Computed values

Task: estimate the r2SCAN+rVV10 result for TlCs₂As (Amm2, #38).
Answer: conduction-band density-of-states effective mass 1.5 m0, effective DOS Nc (T = 300 K) 4.6e+19 per cm³, energy separation to the next conduction band 1.33 eV, hole effective mass 2.3 m0, DOS effective mass m*_DOS (holes) 3.9 m0 and effective density of states at the valence band edge at 300 K 2e+20 per cm³

Q: What does r2SCAN+rVV10 give for C₄H₈N₂OS (P2₁/c, #14)?
A: The conduction-band density-of-states effective mass is 3.3 m0, the effective DOS Nc (T = 300 K) is 1.5e+20 per cm³, the energy separation to the next conduction band is 0.00 eV, the hole effective mass is 17 m0, the DOS effective mass m*_DOS (holes) is 12 m0 and the effective density of states at the valence band edge at 300 K is 1e+21 per cm³.

Q: What does r2SCAN+rVV10 give for TmRbGeTe₃ (P2₁/m, #11)?
A: The conduction-band density-of-states effective mass is 1.0 m0, the effective DOS Nc (T = 300 K) is 2.6e+19 per cm³, the energy separation to the next conduction band is 0.65 eV, the hole effective mass is 1.0 m0, the DOS effective mass m*_DOS (holes) is 3.1 m0 and the effective density of states at the valence band edge at 300 K is 1.4e+20 per cm³.

Task: estimate the r2SCAN+rVV10 result for Fr₂TeBr₄Cl₂ (I4/mmm, #139).
Answer: conduction-band density-of-states effective mass 1.3 m0, effective DOS Nc (T = 300 K) 3.9e+19 per cm³, energy separation to the next conduction band 0.93 eV, hole effective mass 1.5 m0, DOS effective mass m*_DOS (holes) 3.4 m0 and effective density of states at the valence band edge at 300 K 1.6e+20 per cm³

Task: estimate the r2SCAN+rVV10 result for C11H11BrO2 (P-1).
Answer: conduction-band density-of-states effective mass 11 m0, effective DOS Nc (T = 300 K) 9e+20 per cm³, energy separation to the next conduction band 0.20 eV, hole effective mass 21 m0, DOS effective mass m*_DOS (holes) 12 m0 and effective density of states at the valence band edge at 300 K 1e+21 per cm³

Q: What does r2SCAN+rVV10 give for HgAsBr (P2₁/m, #11)?
A: The conduction-band density-of-states effective mass is 0.51 m0, the effective DOS Nc (T = 300 K) is 9.1e+18 per cm³, the energy separation to the next conduction band is 0.60 eV, the hole effective mass is 0.66 m0, the DOS effective mass m*_DOS (holes) is 0.90 m0 and the effective density of states at the valence band edge at 300 K is 2.1e+19 per cm³.

Q: What does r2SCAN+U give for Mn6O7F5 (Cm)?
A: The conduction-band density-of-states effective mass is 8.5 m0, the effective DOS Nc (T = 300 K) is 6.2e+20 per cm³, the E(next same-spin CB) − E(lowest CB) is 0.05 eV, the hole effective mass is 12 m0, the DOS effective mass m*_DOS (holes) is 11 m0 and the effective density of states at the valence band edge at 300 K is 8.6e+20 per cm³.

Q: What does r2SCAN+rVV10 give for ThCaCs₂Te₄ (P2/m, #10)?
A: The conduction-band density-of-states effective mass is 0.87 m0, the effective DOS Nc (T = 300 K) is 2e+19 per cm³, the energy separation to the next conduction band is 0.88 eV, the hole effective mass is 1.0 m0, the DOS effective mass m*_DOS (holes) is 1.3 m0 and the effective density of states at the valence band edge at 300 K is 3.9e+19 per cm³.

Q: What does DFT-r2SCAN give for Ta2O5 (Pbam)?
A: The conduction-band density-of-states effective mass is 1.1 m0, the effective DOS Nc (T = 300 K) is 3.1e+19 per cm³, the energy separation to the next conduction band is 0.82 eV, the hole effective mass is 5.7 m0, the DOS effective mass m*_DOS (holes) is 6.8 m0 and the effective density of states at the valence band edge at 300 K is 4.5e+20 per cm³.

Q: What does r2SCAN+rVV10 give for BiAu₂K₄As (Amm2, #38)?
A: The conduction-band density-of-states effective mass is 0.45 m0, the effective DOS Nc (T = 300 K) is 7.6e+18 per cm³, the energy separation to the next conduction band is 0.32 eV, the hole effective mass is 1.9 m0, the DOS effective mass m*_DOS (holes) is 2.1 m0 and the effective density of states at the valence band edge at 300 K is 7.8e+19 per cm³.

Q: What does r2SCAN+U give for WScMnO₆ (P4₂nm, #102)?
A: The conduction-band density-of-states effective mass is 20 m0, the effective DOS Nc (T = 300 K) is 2.2e+21 per cm³, the E(next same-spin CB) − E(lowest CB) is 0.00 eV, the hole effective mass is 6.1 m0, the DOS effective mass m*_DOS (holes) is 5.5 m0 and the effective density of states at the valence band edge at 300 K is 3.2e+20 per cm³.

Task: estimate the r2SCAN+U result for V₂FeRaNa₂O₈ (C2/m, #12).
Answer: conduction-band density-of-states effective mass 2.4 m0, effective DOS Nc (T = 300 K) 9.2e+19 per cm³, E(next same-spin CB) − E(lowest CB) 0.16 eV, separation between Ec↑ and Ec↓ 0.20 eV, hole effective mass 3.5 m0 and DOS effective mass m*_DOS (holes) 2.3 m0

Q: What does r2SCAN+U give for GaMnBr₂F (P4/mmm, #123)?
A: The conduction-band density-of-states effective mass is 0.30 m0, the effective DOS Nc (T = 300 K) is 4.1e+18 per cm³, the E(next same-spin CB) − E(lowest CB) is 1.18 eV, the hole effective mass is 0.59 m0, the DOS effective mass m*_DOS (holes) is 0.55 m0 and the effective density of states at the valence band edge at 300 K is 1e+19 per cm³.

Task: estimate the r2SCAN+rVV10 result for TaRb₃S₄ (Pnma, #62).
Answer: conduction-band density-of-states effective mass 2.7 m0, effective DOS Nc (T = 300 K) 1.1e+20 per cm³, energy separation to the next conduction band 0.02 eV, hole effective mass 3.5 m0, DOS effective mass m*_DOS (holes) 3.2 m0 and effective density of states at the valence band edge at 300 K 1.4e+20 per cm³

Task: estimate the r2SCAN+rVV10 result for PmHBr2 (R3m).
Answer: conduction-band density-of-states effective mass 5.2 m0, effective DOS Nc (T = 300 K) 3e+20 per cm³, energy separation to the next conduction band 0.02 eV, hole effective mass 1.3 m0, DOS effective mass m*_DOS (holes) 1.4 m0 and effective density of states at the valence band edge at 300 K 4e+19 per cm³

Task: estimate the DFT-r2SCAN result for Li2Ba2US5 (C2/m).
Answer: conduction-band density-of-states effective mass 8.7 m0, effective DOS Nc (T = 300 K) 6.5e+20 per cm³, E(next same-spin CB) − E(lowest CB) 0.12 eV, hole effective mass 2.3 m0, DOS effective mass m*_DOS (holes) 3.1 m0 and effective density of states at the valence band edge at 300 K 1.4e+20 per cm³

Task: estimate the r2SCAN+rVV10 result for AlTeS3 (P21/c).
Answer: conduction-band density-of-states effective mass 2.2 m0, effective DOS Nc (T = 300 K) 8.4e+19 per cm³, energy separation to the next conduction band 0.00 eV, hole effective mass 0.28 m0, DOS effective mass m*_DOS (holes) 2.6 m0 and effective density of states at the valence band edge at 300 K 1.1e+20 per cm³

Q: What does DFT-r2SCAN give for CuNO3 (R-3c)?
A: The conduction-band density-of-states effective mass is 3.4 m0, the effective DOS Nc (T = 300 K) is 1.6e+20 per cm³, the energy separation to the next conduction band is 0.00 eV, the hole effective mass is 2.7 m0, the DOS effective mass m*_DOS (holes) is 4.1 m0 and the effective density of states at the valence band edge at 300 K is 2.1e+20 per cm³.

Q: What does DFT-r2SCAN give for K₇(P₆O₁₈)(NO₃)·H₂O (P1, #1)?
A: The conduction-band density-of-states effective mass is 22 m0, the effective DOS Nc (T = 300 K) is 2.6e+21 per cm³, the energy separation to the next conduction band is 1.43 eV, the DOS effective mass m*_DOS (holes) is 18 m0, the effective density of states at the valence band edge at 300 K is 2e+21 per cm³ and the valence-band separation Ev1 − Ev2 is 0.29 eV.

Q: What does DFT-r2SCAN give for SnEuF₇ (P2₁/c, #14)?
A: The conduction-band density-of-states effective mass is 16 m0, the effective DOS Nc (T = 300 K) is 1.6e+21 per cm³, the E(next same-spin CB) − E(lowest CB) is 0.00 eV, the separation between Ec↑ and Ec↓ is 3.73 eV, the DOS effective mass m*_DOS (holes) is 27 m0 and the effective density of states at the valence band edge at 300 K is 3.5e+21 per cm³.

Task: estimate the DFT-r2SCAN result for PtPdTi₂Ge₂ (Pm, #6).
Answer: conduction-band density-of-states effective mass 1.7 m0, effective DOS Nc (T = 300 K) 5.8e+19 per cm³, energy separation to the next conduction band 0.03 eV, hole effective mass 1.2 m0, DOS effective mass m*_DOS (holes) 3.8 m0 and effective density of states at the valence band edge at 300 K 1.8e+20 per cm³

Task: estimate the DFT-r2SCAN result for Tutton salt Rb₂Mg(SO₄)₂·6H₂O.
Answer: conduction-band density-of-states effective mass 0.52 m0, effective DOS Nc (T = 300 K) 9.4e+18 per cm³, energy separation to the next conduction band 0.84 eV, DOS effective mass m*_DOS (holes) 34 m0, effective density of states at the valence band edge at 300 K 5e+21 per cm³ and valence-band separation Ev1 − Ev2 0.00 eV

Task: estimate the DFT-r2SCAN result for Ca₂SF₂ (P3̄m1, #164).
Answer: conduction-band density-of-states effective mass 0.73 m0, effective DOS Nc (T = 300 K) 1.6e+19 per cm³, energy separation to the next conduction band 1.52 eV, hole effective mass 1.9 m0, DOS effective mass m*_DOS (holes) 5.5 m0 and effective density of states at the valence band edge at 300 K 3.2e+20 per cm³

Task: estimate the DFT-r2SCAN result for Nb₂SrLi₂O₇ (Cmcm, #63).
Answer: conduction-band density-of-states effective mass 1.5 m0, effective DOS Nc (T = 300 K) 4.6e+19 per cm³, energy separation to the next conduction band 0.04 eV, hole effective mass 4.8 m0, DOS effective mass m*_DOS (holes) 6.1 m0 and effective density of states at the valence band edge at 300 K 3.7e+20 per cm³

Q: What does r2SCAN+rVV10 give for KPb₂C₂O₆F (P6₃/mmc, #194)?
A: The conduction-band density-of-states effective mass is 0.60 m0, the effective DOS Nc (T = 300 K) is 1.2e+19 per cm³, the energy separation to the next conduction band is 0.89 eV, the hole effective mass is 1.1 m0, the DOS effective mass m*_DOS (holes) is 4.8 m0 and the effective density of states at the valence band edge at 300 K is 2.6e+20 per cm³.

Task: estimate the DFT-r2SCAN result for ilmenite-type ZnSiO₃.
Answer: conduction-band density-of-states effective mass 0.37 m0, effective DOS Nc (T = 300 K) 5.6e+18 per cm³, energy separation to the next conduction band 3.17 eV, hole effective mass 3.4 m0, DOS effective mass m*_DOS (holes) 13 m0 and effective density of states at the valence band edge at 300 K 1.2e+21 per cm³

Q: What does r2SCAN+rVV10 give for PtRb₂Sb₂ (Cmcm, #63)?
A: The conduction-band density-of-states effective mass is 1.9 m0, the effective DOS Nc (T = 300 K) is 6.4e+19 per cm³, the energy separation to the next conduction band is 0.00 eV, the hole effective mass is 2.5 m0, the DOS effective mass m*_DOS (holes) is 9.6 m0 and the effective density of states at the valence band edge at 300 K is 7.5e+20 per cm³.

Task: estimate the DFT-r2SCAN result for LiTlNd2Mo4O16 (C2/c).
Answer: conduction-band density-of-states effective mass 8.5 m0, effective DOS Nc (T = 300 K) 6.2e+20 per cm³, energy separation to the next conduction band 0.00 eV, hole effective mass 4.0 m0, DOS effective mass m*_DOS (holes) 6.5 m0 and effective density of states at the valence band edge at 300 K 4.1e+20 per cm³

Task: estimate the r2SCAN+U result for GaNiLi₂O₄ (P2/m, #10).
Answer: conduction-band density-of-states effective mass 3.5 m0, effective DOS Nc (T = 300 K) 1.6e+20 per cm³, separation between Ec↑ and Ec↓ 1.70 eV, hole effective mass 1.3 m0, DOS effective mass m*_DOS (holes) 1.2 m0 and effective density of states at the valence band edge at 300 K 3.1e+19 per cm³

Q: What does r2SCAN+rVV10 give for K2BiScSe4 (P2/m)?
A: The conduction-band density-of-states effective mass is 1.8 m0, the effective DOS Nc (T = 300 K) is 6e+19 per cm³, the energy separation to the next conduction band is 0.09 eV, the hole effective mass is 0.91 m0, the DOS effective mass m*_DOS (holes) is 1.3 m0 and the effective density of states at the valence band edge at 300 K is 3.6e+19 per cm³.

Q: What does r2SCAN+rVV10 give for C₁₂H₁₆CdN₂O₈ (C2/m, #12)?
A: The conduction-band density-of-states effective mass is 2.5 m0, the effective DOS Nc (T = 300 K) is 9.8e+19 per cm³, the energy separation to the next conduction band is 0.24 eV, the hole effective mass is 6.8 m0, the DOS effective mass m*_DOS (holes) is 11 m0 and the effective density of states at the valence band edge at 300 K is 8.7e+20 per cm³.

Task: estimate the DFT-r2SCAN result for CuP₃O₉ (Cc, #9).
Answer: conduction-band density-of-states effective mass 7.5 m0, effective DOS Nc (T = 300 K) 5.1e+20 per cm³, E(next same-spin CB) − E(lowest CB) 0.00 eV, hole effective mass 3.7 m0, DOS effective mass m*_DOS (holes) 2.8 m0 and effective density of states at the valence band edge at 300 K 1.2e+20 per cm³